Computed values

Compound & System & Theory & Remark & Outward kinetic energy left to the Br once it has escaped (estimated after a recoil of 3.941 eV) [eV] & Outward kinetic energy left to the Br once it has escaped (estimated after a recoil of 5.099 eV) [eV] \\
\hline
initially clean Cu(110) surface with Br at a coverage of 2.8 × 10¹⁴ cm⁻² & recoil ejection of Br from the surface, PKA: outermost Br with 2 Br–Cu bonds to the surface, direction: outward normal, cell: 0.72 nm², temperature: 0 K & r²SCAN molecular dynamics & not checked against measurements & 0.17 & 1.42 \\